{"compound": "Ca4Al5Si6", "space_group": "Cmc21", "method": "DFT-r2SCAN", "elastic constant (C44) [GPa]": 39.6, "elastic constant (C55) [GPa]": 39.3, "elastic constant (C66) [GPa]": 55.0}
{"compound": "Zr2ZnIn3", "space_group": "Cmmm", "method": "DFT-r2SCAN", "volume [Å³ per atom]": 21}
{"compound": "KAgHfCl6", "space_group": "P-31c", "method": "r2SCAN+rVV10 shifted to the HSE06 gap", "onset of direct absorption at 1 per μm [eV]": 4.45, "theoretical onset above band gap [eV]": 0.00, "onset of direct absorption at 10 per μm [eV]": 4.56, "direct absorption at 589 nm [per μm]": 0.00, "efficiency of an ideal solar cell 0.5 μm thick by direct absorption [%]": 0.0}
{"compound": "Cu2Co3Mn3O16", "space_group": "Cm", "method": "r2SCAN+U", "nearest neighbours (Co–O) [Å]": 1.81, "nearest neighbours (Mn–O) [Å]": 1.86, "nearest neighbours (Cu–O) [Å]": 1.87}
{"compound": "C10H14N8NiO2", "space_group": "C2/m", "method": "r2SCAN+rVV10", "formation energy [eV per atom]": -0.1}
{"compound": "FeTiTe3", "space_group": "P21/m", "method": "r2SCAN+rVV10 shifted to the HSE06 gap", "refractive index at 589 nm (at 22° from c)": 2.61, "refractive index at 589 nm (at 22° from b)": 3.21, "refractive index at 589 nm (perpendicular to the bc plane)": 3.52}
{"compound": "HfNiAl3", "space_group": "Pnma", "method": "DFT-r2SCAN", "unscreened plasma energy of free electrons [eV]": 3.28, "least unscreened plasma energy over polarisations [eV]": 2.54, "lowest plasmon [eV]": 17.35, "sunlight absorbed by an opaque piece [%]": 44, "daylight through a 10 nm film [%]": 22, "width of hyperbolic range [eV]": 0.00}
{"compound": "cubic Rb2KFeF6", "method": "r2SCAN+U", "mean electron effective mass [electron masses]": 44.00}
{"compound": "SrNiGeSi2", "space_group": "I4mm", "method": "DFT-r2SCAN", "electrons per atom (filled shells, Ni 3d)": 8.9, "band centre from the Fermi level (filled shells, Ni 3d) [eV]": -2.49, "electrons per atom (filled shells, Ge 4s)": 1.5, "band centre from the Fermi level (filled shells, Ge 4s) [eV]": -8.65, "electrons per atom (filled shells, Ge 4p)": 3.1, "band centre from the Fermi level (filled shells, Ge 4p) [eV]": -3.43}
{"compound": "PbTcBr6", "space_group": "C2/m", "method": "r2SCAN+rVV10", "theoretical band gap [eV]": 1.6}
{"compound": "CaSc3Ni8", "space_group": "R3m", "method": "DFT-r2SCAN", "mean Bader basin volume (Ca) [Å³]": 11.7, "mean Bader basin volume (Sc) [Å³]": 10.9, "mean Bader basin volume (Ni) [Å³]": 15.1}
{"compound": "Sr2Sb", "space_group": "I4/mmm", "method": "r2SCAN+rVV10", "sunlight absorbed by an opaque piece [%]": 70, "daylight through a 10 nm film [%]": 56, "width of hyperbolic range [eV]": 0.13, "mean interband ε2 from 800 to 2500 nm": 3.2}
{"compound": "Nb12Zn3Al", "space_group": "Pmmm", "method": "DFT-r2SCAN", "nearest neighbours (Nb–Nb) [Å]": 2.55, "nearest neighbours (Nb–Zn) [Å]": 2.87, "nearest neighbours (Nb–Al) [Å]": 2.88}
{"compound": "Rb2CuRhBr6", "space_group": "P-3m1", "method": "r2SCAN+rVV10", "mean Bader basin volume (Rb) [Å³]": 28.4, "mean Bader basin volume (Cu) [Å³]": 12.2, "mean Bader basin volume (Rh) [Å³]": 14.4, "mean Bader basin volume (Br) [Å³]": 33.0}
{"compound": "CmAg5", "space_group": "F-43m", "method": "DFT-r2SCAN", "mean Bader basin volume (Cm) [Å³]": 21.1, "mean Bader basin volume (Ag) [Å³]": 19.6}
{"compound": "MgNiIrSn", "space_group": "I-4m2", "method": "DFT-r2SCAN", "colour CIELAB (L*)": 77, "colour CIELAB (a*)": 2, "colour CIELAB (b*)": 4, "colour CIELAB (C*)": 5}
{"compound": "Ba4Mg3In2", "space_group": "C2/m", "method": "DFT-r2SCAN", "remark": "metallic, and in good metals electrons carry most of the heat", "bulk over shear modulus": 1.74, "longitudinal sound speed [km/s]": 2.76, "transverse sound speed [km/s]": 1.58, "mean sound speed [km/s]": 1.75, "Debye temperature [K]": 154, "minimum lattice thermal conductivity [W/(m K)]": 0.29}
{"compound": "Y4Zn2S", "space_group": "C2/m", "method": "DFT-r2SCAN", "volume [Å³ per atom]": 25}
{"compound": "Ni3AuN", "space_group": "Pm-3m", "method": "DFT-r2SCAN", "shear modulus [GPa]": 70.9, "Young's modulus [GPa]": 192, "Poisson ratio": 0.36, "density [g/cm³]": 11.7, "hydrostatic bulk modulus [GPa]": 223, "universal anisotropy index": 0.16}
{"compound": "Na9Sn4", "space_group": "P63/mmc", "method": "DFT-r2SCAN", "interband ε2 (0.5 eV)": 11, "interband ε2 (0.75 eV)": 14, "interband ε2 (1 eV)": 9.8, "interband ε2 (1.25 eV)": 11, "interband ε2 (1.5 eV)": 9.8, "interband ε2 (2 eV)": 12}
{"compound": "ordered Mn3Ge0.5Si0.5", "space_group": "P4/mmm", "method": "DFT-r2SCAN", "states at the Fermi level [per eV per atom]": 0.43}
{"compound": "Ni5SnO4(BO3)2", "space_group": "Pnma", "method": "r2SCAN+U", "mean Bader charge (Ni) [e]": 1.34, "mean Bader charge (Sn) [e]": 2.55, "mean Bader charge (B) [e]": 2.41, "mean Bader charge (O) [e]": -1.41}
{"compound": "Li2Pr2Ge3", "space_group": "Cmcm", "method": "DFT-r2SCAN", "mean interband ε2 from 800 to 2500 nm": 21}
{"compound": "BaCaSiS4", "space_group": "P21/m", "method": "DFT-HSE06", "theoretical band gap [eV]": 3.6}